DFT results

According to PET-OMAD-S (machine-learned potential), YCuTe2 (C2/m) has a shear modulus (VRH average) of 20.46 GPa, a polycrystalline Young's modulus (Hill) of 53.02 GPa, a VRH Poisson's ratio of 0.296, a polycrystalline longitudinal sound velocity of 3.325 km s⁻¹, a transverse acoustic velocity v$_{T}$ in polycrystalline form of 1.790 km s⁻¹ and a Debye temperature from elastic constants of 199.6 K. At the HISS level, BiIrTi$_{6}$ (Pm$\bar{3}$, No. 200) shows a shear modulus (VRH average) of 62.30 GPa, a polycrystalline Young's modulus (Hill) of 165.6 GPa, a C$_{11}$ of 286.2 GPa, a C$_{12}$ of 98.48 GPa, a C$_{44}$ of 47.07 GPa and a VRH Poisson's ratio of 0.329. According to PBEsol, BeHg$_{3}$Te$_{4}$ (R3m, No. 160) has a shear modulus (VRH average) of 15.71 GPa, a polycrystalline Young's modulus (Hill) of 42.17 GPa, a C$_{11}$ of 64.05 GPa, a C$_{12}$ of 32.45 GPa, a C$_{13}$ of 31.50 GPa and a C$_{33}$ of 84.03 GPa. At the MACE-MPA-0 (machine-learned potential) level, calcium hafnium sulfide (R$\bar{3}$, No. 148) shows a shear modulus (VRH average) of 24.30 GPa, a polycrystalline Young's modulus (Hill) of 64.25 GPa, a C$_{11}$ of 101.7 GPa, a C$_{12}$ of 54.13 GPa, a C$_{13}$ of 38.95 GPa and a C$_{33}$ of 81.58 GPa.